DFT results

gas-phase ion-pair formation e⁻ + B(iPr)Cl2 → BCl2⁻ + iPr⁺ + e⁻ by r²SCAN-D4//ωB97X-D3(BJ) (remark: not checked against measurements) => thermodynamic threshold (T = 0 K) 10.13 eV